First-principles data

RPBE gives a single Pt adatom on Rh(111) under 3% of biaxial compression (remark: the same calculation in r2SCAN+rVV10 missed its lab check on metal adatoms) an adsorption energy referenced to the isolated gas-phase atom (negative if bound) of -4.023 eV.
PBEsol predicts that a single Fe adatom on Ir(100) (remark: the same calculation in r2SCAN+rVV10 missed its lab check on metal adatoms) has an adsorption energy referenced to the isolated gas-phase atom (negative if bound) of -5.842 eV.
RPBE predicts that one adsorbed Mn atom on an Ta(100) substrate (remark: the same calculation in r2SCAN+rVV10 missed its lab check on metal adatoms; functionals disagree on its spin) has an adsorption energy referenced to the isolated gas-phase atom (negative if bound) of -3.169 eV.
rev-vdW-DF2 predicts that an isolated Pt atom adsorbed on graphene at +3% biaxial strain (remark: the same calculation in r2SCAN+rVV10 missed its lab check on metal adatoms) has an adsorption energy referenced to the isolated gas-phase atom (negative if bound) of -2.080 eV.
PBEsol predicts that one adsorbed Mg atom on an Ru(10-10) substrate (remark: the same calculation in r2SCAN+rVV10 missed its lab check on metal adatoms) has an adsorption energy referenced to the isolated gas-phase atom (negative if bound) of -2.875 eV.
RPBE gives one Ti adatom on strained Pt(111) (εxx = εyy = +1.5%) (remark: the same calculation in r2SCAN+rVV10 missed its lab check on metal adatoms; the program warned about an electronic state) an adsorption energy referenced to the isolated gas-phase atom (negative if bound) of -6.454 eV.
r²SCAN+rVV10 gives a single Pt adatom on Mo(100) (remark: this method missed its lab check on metal adatoms; the slab's magnetism may be an artefact) an adsorption energy referenced to the isolated gas-phase atom (negative if bound) of -7.024 eV.
PBEsol predicts that a single Ni adatom on Au(111) with both in-plane lattice constants reduced by 1.5% (remark: the same calculation in r2SCAN+rVV10 missed its lab check on metal adatoms) has an adsorption energy referenced to the isolated gas-phase atom (negative if bound) of -3.495 eV.
HSE06+D3(BJ)//r²SCAN+rVV10 gives a single Au atom adsorbed on Si(111) with a monolayer of F (one atop each top-layer Si atom) (remark: the same calculation in r2SCAN+rVV10 missed its lab check on metal adatoms; the adatom is metastable, as it's lower once it enters or rearranges the surface; the program warned about an electronic state; may depend on the cell and k-mesh; an idealized termination) an adsorption energy referenced to the isolated gas-phase atom (negative if bound) of -0.639 eV.
HSE06+D3(BJ)//r²SCAN+rVV10 gives F_1 on monolayer WS2 (remark: not checked against measurements) an adsorption energy referenced to the isolated gas-phase atom (negative if bound) of -1.051 eV.
HSE06+D3(BJ)//r²SCAN+rVV10 gives the S adatom on single-layer 1T-PtSe2 (remark: not checked against measurements) an adsorption energy referenced to the isolated gas-phase atom (negative if bound) of -2.102 eV.
r²SCAN+rVV10 predicts that one adsorbed Re atom on an Cu(110) substrate (remark: this method missed its lab check on metal adatoms; the adatom is metastable, as it's lower once it enters or rearranges the surface; functionals disagree on its spin) has an adsorption energy referenced to the isolated gas-phase atom (negative if bound) of -4.025 eV.
RPBE gives one adsorbed Bi atom on an Hf(0001) substrate (remark: the same calculation in r2SCAN+rVV10 missed its lab check on metal adatoms; the slab's magnetism may be an artefact) an adsorption energy referenced to the isolated gas-phase atom (negative if bound) of -3.519 eV.